First-principles data

Crystal, Symmetry, System, Functional, Remark, Result
MgB2C2 (001), Pnnm, 5.5 Å thick layer, PBEsol+D3(BJ), -, calculated electronic band gap 1.3 eV
Sn2TiO4, P4_2/mbc, "Te_Ti defect, 1 out of 4", r2SCAN, doubtful: it includes the strain energy of another functional's geometry, substitution energy 7.9 eV
KTlCdSnTe4, I222, -, HSE06, -, formation energy from the elements -0.6 eV/atom
Cs2KIrO6, Fm-3m, "Cl_O defect, 1 out of 24", MS1, "doubtful: the moment doesn't fit the electron count, so bands are partly filled on this k-mesh", net spin magnetization integrated over the cell 0.779 Bohr magnetons; maximum local spin moment 0.343 Bohr magnetons
Nb2W2Mo, Fmm2, -, PBEsol, -, θD^el 368.3 K
Au9CuIn2, P4/mmm, "Ni_Au defect (site 3 of 4), 1 out of 18", HSE06, -, density of states N(E) averaged over approximately EF ± 0.4 eV 0.263 states/eV per atom
Pt4AgCu5, P4/mmm, -, HSE06, -, calculated electronic band gap 0.0 eV
Zr4AuGaN2, P-6m2, -, PBEsol, -, density of states N(E) averaged over approximately EF ± 0.4 eV 0.487 states/eV per atom
ordered In0.2Al0.8P, I-4, -, PET-OMat-S (machine-learned potential), -, formation energy from the elements -0.5 eV/atom
Hf2IrRhCo2Ga2, P-4m2, -, OFR2, doubtful: it includes the strain energy of another functional's geometry, HfRhCoGa–HfIrCoGa mixing energy (F-43m endmembers as reference) -1.046 meV/atom
BaSrAgB2S6, Cm, -, PBEsol, -, reflectance at 589 nm 14.30 %; n(589 nm) 2.184; Im(ñ) at 589 nm 0.235; n(193 nm) 2.154; Im(ñ) at 193 nm 1.626
SbAt3, R-3, "2D sheet, 2-layer stack", rVV10, -, ⟨dNN⟩ 3.155 angstrom; thickness between the outermost atoms 10.73 angstrom; average interlayer distance d 6.986 angstrom